Formula, Symmetry, Method, Remark, Formation energy referenced to the Cm phases of TaNbWS6 and TaNbWSe6 [meV atom⁻¹]
TaNbWSe4S2, Cm, LDA, doubtful: it includes the strain energy of another functional's geometry, -4.979